Simulation summary

DFT (r2SCAN) predicts that monoclinic Zr5Bi2 [C2/c] has a resistivity times mean free path along worst axis of 40.0 ×10⁻¹⁶ Ω m².
DFT (r2SCAN) gives tetragonal YInSn2 [P4/mmm] a resistivity times mean free path along worst axis of 11.8 ×10⁻¹⁶ Ω m².
DFT (r2SCAN) gives hexagonal GaAl11 [P6/mmm] a resistivity times mean free path along worst axis of 6.92 ×10⁻¹⁶ Ω m².
DFT (r2SCAN) gives Ta2Mn3Al [P63/mmc] a resistivity times mean free path along worst axis of 43.9 ×10⁻¹⁶ Ω m².
DFT (r2SCAN) gives orthorhombic YIrGa4 [Cmcm] a resistivity times mean free path along worst axis of 30.5 ×10⁻¹⁶ Ω m².
DFT (r2SCAN) gives rhombohedral Sr7YbIr2O12 [R32] a resistivity times mean free path along worst axis of 97.2 ×10⁻¹⁶ Ω m² and a spin polarisation of current of -100 %.
DFT (r2SCAN) gives Ho2Au2In [P4/mbm] a resistivity times mean free path along worst axis of 28.3 ×10⁻¹⁶ Ω m².
DFT (r2SCAN) gives monoclinic LaSc2 [C2/m] a resistivity times mean free path along worst axis of 31.6 ×10⁻¹⁶ Ω m².
r2SCAN+U predicts that trigonal Ba3ScTi2O8 [P-3m1] has a resistivity times mean free path along worst axis of 168 ×10⁻¹⁶ Ω m² and a spin polarisation of current of 100 %.
DFT (r2SCAN) predicts that monoclinic Rh4SnAs3 [Pm] has a resistivity times mean free path along worst axis of 43.8 ×10⁻¹⁶ Ω m².
DFT (r2SCAN) gives rhombohedral MgHfZr2 [R-3m] a resistivity times mean free path along worst axis of 34.5 ×10⁻¹⁶ Ω m².
DFT (r2SCAN) gives MgCo4Al8 [I4/mmm] a resistivity times mean free path along worst axis of 20.2 ×10⁻¹⁶ Ω m² and a spin polarisation of current of 10 %.